Calculated properties

Within r²SCAN, the (3-1-21) surface of Li6Mg (space group R-3) is found to have an E_surf of 0.6 J m⁻².

Within r²SCAN, the (011) surface plane of AgMoO2(AsO4) (space group P212121) is found to have an E_surf of 0.4 J m⁻².

Within r²SCAN, the (001) surface plane of Tl2SeCl4 (space group P4/mmm) is found to have an E_surf of 0.1 J m⁻².

The (10-10) surface plane of Hf4GaC3 (space group P63/mmc) was studied in r²SCAN, where its E_surf equals 2.1 J m⁻².

Within r²SCAN, the (21-31) surface of Ca3Al3TaSi2O14 (space group P321) is found to have an E_surf of 1.4 J m⁻².

Within r²SCAN, the (111) surface plane of Lu2V2O7 (space group C2/m) is found to have an E_surf of 1.0 J m⁻².

The (010) surface of Al4CO4 (space group Cmc21) was studied in r²SCAN+rVV10, where its E_surf equals 1.6 J m⁻².

The (001) surface plane of Hf2TcAl (space group P4/mmm) was studied in r²SCAN, where its E_surf equals 1.8 J m⁻².